Task: estimate the r2SCAN meta-GGA result for N on O's site next to Sc on Hf's site in HfZrO4 [Pc] (polar orthorhombic phase, Hf and Zr in alternate (001) planes, charge 0, on the O site with 2 Hf at 2.04 to 2.13 Å and 1 Zr at 2.17 Å) (remark: such values missed their lab check, which had only other elements).
Answer: Zr 3d initial-state CLS (binding-energy scale, perfect-crystal reference) of one atom at a distance of 2.7 Å from the defect centre -0.05 eV, Hf 4f initial-state CLS (binding-energy scale, perfect-crystal reference) of one atom at a distance of 3.0 Å from the defect centre -0.15 eV and Zr 3d initial-state CLS (binding-energy scale, perfect-crystal reference) of one atom at a distance of 3.3 Å from the defect centre -0.14 eV